1. [Pt(OH)4(H2O)2]⁰(aq), octahedral, singlet: B3LYP-D4/C-PCM with no outer waters shortest Pt–O(hydroxo) bond distance 1.960 angstrom, maximum Pt–O bond length to a hydroxide ligand 2.013 angstrom, Pt–Ow bond distance 2.110 angstrom